Calculated properties

Compound, Space group, Method, Result
CaPb2Br6, No. 189, r2SCAN+rVV10, magnetic moment per atom 0.00 μB/atom
TiWB4, No. 71, r²SCAN, highest Γ-point phonon frequency without LO–TO splitting 871 1/cm; min. optical phonon freq. 178 1/cm; root mean square phonon frequency ω_rms 545 1/cm
cubic antiperovskite Sr3PN, -, r2SCAN+rVV10, calculated density 4.02 g/cm³; energy above the convex hull of competing phases 61 meV atom⁻¹; E_coh per atom 3.86 eV/atom
Y2CF2, No. 166, vdW-DF3-opt2, calculated density 4.78 g/cm³; energy above the convex hull of competing phases 69 meV atom⁻¹